At the PBEsol level, Rb4PtPd (R-3m, rhombohedral) (in the K4PtPd lattice) shows a stiffness matrix element C33 of 27.24 GPa, a stiffness matrix element C44 of 7.50 GPa, a Hill-averaged Poisson ratio of 0.363, a v_L (polycrystal) of 2.430 km s⁻¹, a polycrystalline shear wave velocity of 1.125 km s⁻¹ and a Debye temperature Θ_D from the average sound velocity of 114.2 K.
Experimentally, Ta (Im-3m) has a bulk modulus of 190 GPa (298 K). At the AM05 level, body-centered cubic Ta shows an incompressibility of 209 GPa.
At the PBEsol level, RbAgI2 (P-3m1, trigonal) (pressure: 1 GPa) shows an a of 4.455 Å, a c of 7.932 Å, a crystallographic density D_x of 5.446 g/cm³, an average distance from each atom to its closest neighbor of 3.138 Å, a minimum first-shell coordination distance d_min of Rb of 3.518 Å and a distance from rubidium to the furthest atom in its first coordination sphere of 3.966 Å.
At the PBE level, Li2Co3TaO8 (R-3m, rhombohedral) shows an electron band mass of 1.17 mₑ.